[r2SCAN+rVV10] Bi2GeSe4 in R3m, (11-20) surface plane: E_surf = 0.52 J/m²
[Boltzmann equation in r2SCAN+rVV10] HgMg2S3 in Cmc21, temperature: 300: BTE-calculated mean phonon thermal conductivity κ_ph at room temperature using the r²SCAN functional = 2.25 W/m-K, r2SCAN BTE phonon thermal conductivity κ_ph in the direction of poorest heat conduction at room temperature = 1.88 W/m-K, lattice thermal conductivity anisotropy ratio κ_max/κ_min at room temperature (BTE, r2SCAN) = 1.53, mean relative phonon linewidth at room temperature (BTE, r2SCAN) = 2.62 %, r2SCAN BTE coherent share of κ_lat at room temperature = 7.94 %
[Meep, on r2SCAN with the gap of HSE06] BaPuO3 in Pnma: extinction ratio of the wire grid at 365 nm = 5.6 dB, WGP transmission T (λ = 365 nm) = 83 %
[r2SCAN+U with the gap of HSE06, with independent particles] stoiberite (Cu5O10V2), gap: HSE06, wavelength: 193, period: 100, width: 30, height: 75: film refractive index at 193 nm = 2.21, film k at 193 nm = 1.03
[DFT (r2SCAN)] C2ReY2 in Pnma, (101) surface plane: E_vac − E_F = 3.31 eV
[r2SCAN+rVV10] Cu2GeSe4 in I-42m: rigidity modulus = 12 GPa, elastic modulus = 33 GPa
[Boltzmann equation in the hybrid HSE06] K2SnS3 in P-1: avg. phonon linewidth/frequency (300 K, BTE, HSE06) = 8.95 %
[r2SCAN+rVV10] RbNa2ScCl6 in C2: rigidity modulus = 8 GPa, elastic modulus = 20 GPa
[DFT (r2SCAN)] Ag4Pd3 in Immm: V/N = 16.1 Å³/atom
[r2SCAN with independent particles and HSE06's gap, where absorption reaches 1 per μm] O6SnTi2 in P-31m, gap: HSE06, wavelength: 589, thickness: 500 (remark: by direct transitions alone, 0.70 eV above the indirect gap): photon energy at α = 1 × 10⁴ cm⁻¹ = 4.11 eV
[DFT (r2SCAN)] BaThN2 in P63/mmc: rigidity modulus = 50 GPa, elastic modulus = 132 GPa
[DFT (r2SCAN)] Zr10NiSnSb4 in I422: D_calc = 7.58 g/cc, E_compound − E_competing phases = 22 meV atom⁻¹, E_coh = 5.37 eV atom⁻¹, density of states at the Fermi level = 0.67 per eV per atom
[DFT (r2SCAN)] Co8GaHf3 in R3m: formation energy = -0.26 eV atom⁻¹
[DFT (r2SCAN)] Al2Ti3Zn2 in Cmmm, (170) surface plane: E_vac − E_F = 4.43 eV
[DFT (r2SCAN)] platinum digermanide in Pnnm: compression modulus = 127 GPa
[DFT (r2SCAN)] Li3Sr3Ni4N4 in Immm: D_calc = 4.09 g/cc, E_compound − E_competing phases = -28 meV atom⁻¹, E_coh = 3.98 eV atom⁻¹, density of states at the Fermi level = 0.40 per eV per atom